First-principles data

crystal & system & theory & remark & Mo 3d5/2 BE (vs. EF, one-point calibration to experiment) [eV] & Mo 3d5/2 core-level shift with respect to the substrate line [eV] & Mo 3d5/2 CLS in the initial-state approximation, relative to the substrate peak [eV] & final-state term of ΔEB(Mo 3d5/2) relative to the substrate peak [eV] \\
\hline
clean (110) surface of molybdenum & surface Mo atom (bonded to 10 Mo, and to F of the adsorbate; level with the adsorbate-free surface's top heavy atom; one of 5 alike) beside the adsorbed product of the step WF6 → WF5* + F*, coverage 0.89 × 10¹⁴ cm⁻² & r2SCAN ΔSCF on r2SCAN+rVV10 geometries & its lab check passed, but had no case like this; the product may have lower forms & 227.78 & -0.12 & 0.08 & -0.20 \\